First-principles data

crystal & case & theory & remark & removal energy at the easiest site found, with any ligands taken from the surface [eV] \\
\hline
Cu(110) slab, initially bare, with Br surface coverage of 16.7 atoms per square nanometre & removal of one surface atom as CuBr2(g), cell area 0.72 nm² & rev-vdW-DF2//r2SCAN+rVV10 & not checked against measurements; a rebuilt layer, which a real surface needn't reach; an upper bound; r2SCAN+rVV10's magnetism here may be an artefact & 1.73 \\
initially bare Si0.5Ge0.5(100), with buckled dimers (p(2×2)), after adsorbing 13.1 F per nm² & removal of one surface atom as SiF4(g), cell area 1.23 nm² & HSE06//r2SCAN+rVV10 & not checked against measurements; a rebuilt layer, which a real surface needn't reach; an upper bound; one random arrangement of the alloy & 0.86 \\
Ag(100) slab, initially bare, with Br surface coverage of 9.0 atoms per square nanometre & removal of one surface atom as AgBr(g), cell area 1.33 nm² & RPBE//r2SCAN+rVV10 & not checked against measurements; a rebuilt layer, which a real surface needn't reach; an upper bound & 1.29 \\
Cl/Si(100), coverage 13.5 Cl nm⁻², adsorbed on the clean p(2×2) buckled-dimer reconstruction & removal of one surface atom as SiCl4(g), cell area 1.18 nm² & rev-vdW-DF2//r2SCAN+rVV10 & not checked against measurements; a rebuilt layer, which a real surface needn't reach; an upper bound & 1.42 \\
Mo(100) slab, initially bare, with F surface coverage of 15.2 atoms per square nanometre & removal of one surface atom as MoF6(g), cell area 0.79 nm² & RPBE//r2SCAN+rVV10 & not checked against measurements; an upper bound; r2SCAN+rVV10's magnetism here may be an artefact & 2.03 \\
Al(111) slab, initially bare, with O surface coverage of 29.0 atoms per square nanometre & removal of one surface atom as Al(g), cell area 0.83 nm² & rev-vdW-DF2//r2SCAN+rVV10 & not checked against measurements; a rebuilt layer, which a real surface needn't reach; an upper bound & 3.42 \\
HCl/a-InGaZnO$_{4}$ (coverage 7.7 nm⁻², clean starting surface) & removal of one surface atom as ZnCl2(g), cell area 1.16 nm² & rev-vdW-DF2//r2SCAN+rVV10 & not checked against measurements; a rebuilt layer, which a real surface needn't reach; an upper bound; one patch of a glass that a learned potential made & 1.80 \\
initially bare InP(110), after adsorbing 2.7 Cl per nm² & removal of one surface atom as InCl3(g), 1.47 nm² cell & rev-vdW-DF2//r2SCAN+rVV10 & not checked against measurements; a rebuilt layer, which a real surface needn't reach; an upper bound & 3.94 \\
hydroxylated monoclinic HfO2(-111), with 2.3 terminal OH and 2.3 bridging OH per nm², after replacing 4.6 OH per nm² by Cl & removal of one surface atom as HfCl4(g), 1.31 nm² cell & rev-vdW-DF2//r2SCAN+rVV10 & not checked against measurements; an upper bound & 6.91 \\
clean (101) surface of anatase TiO$_{2}$ with 5.2 O nm⁻² exchanged for Br at a ratio of 2 Br per O & removal of one surface atom as TiBr4(g), cell area 1.16 nm² & r2SCAN+rVV10 & not checked against measurements; a rebuilt layer, which a real surface needn't reach; an upper bound & 4.12 \\
hydroxylated bixbyite In$_{2}$O$_{3}$(111) (3.4 bridging OH/nm²) after adsorption of 0.6 HCl/nm² & removal of one surface atom as H2O(g), cell area 1.78 nm² & r2SCAN+rVV10 & not checked against measurements; a rebuilt layer, which a real surface needn't reach; an upper bound & 1.22 \\
initially bare RuAl(110), after adsorbing 8.0 O per nm² & removal of one surface atom as Ru(g), 1.00 nm² cell & rev-vdW-DF2//r2SCAN+rVV10 & not checked against measurements; a rebuilt layer, which a real surface needn't reach; an upper bound; r2SCAN+rVV10's magnetism here may be an artefact & 7.92 \\
initially bare TiN(111), ending in Ti, after replacing 3.2 N per nm² by 3 Cl each & removal of one surface atom as TiCl4(g), cell area 0.93 nm² & r2SCAN+rVV10 & not checked against measurements; an upper bound; r2SCAN+rVV10's magnetism here may be an artefact & 7.78 \\
m-ZrO$_{2}$(-111), initially bare, θ(HBr) = 6.8 nm⁻² & removal of one surface atom as ZrBr4(g), cell area 1.33 nm² & HSE06//r2SCAN+rVV10 & not checked against measurements; a rebuilt layer, which a real surface needn't reach; an upper bound & 2.90 \\
AlN(10-10) from a bare start, with 2.2 N per nm² substituted, each by 3 F & removal of one surface atom as AlF3(g), cell area 0.93 nm² & r2SCAN+rVV10 & not checked against measurements; an upper bound & 7.91 \\
initially bare Ge(100), with buckled dimers (p(2×2)), after adsorbing 1.6 HCl per nm² & removal of one surface atom as GeCl2(g), 1.28 nm² cell & rev-vdW-DF2//r2SCAN+rVV10 & not checked against measurements; an upper bound & 3.07 \\
O adsorbed on clean diamond C(100)-2×1 with unbuckled dimers, 15.8 atoms/nm² & removal of one surface atom as CO2(g), cell area 1.01 nm² & HSE06//r2SCAN+rVV10 & not checked against measurements; a rebuilt layer, which a real surface needn't reach; an upper bound; r2SCAN+rVV10's magnetism here may be an artefact & 3.59 \\
rearranged form of hydroxylated hexagonal La2O3(0001), with OH, after replacing 5.0 OH per nm² by F & removal of one surface atom as LaF3(g), 1.20 nm² cell & RPBE//r2SCAN+rVV10 & not checked against measurements; an upper bound & 3.67 \\
Ni(100) slab, initially bare, with H surface coverage of 12.5 atoms per square nanometre & removal of one surface atom as Ni(g), cell area 0.96 nm² & r2SCAN+rVV10 & not checked against measurements; an upper bound & 5.51 \\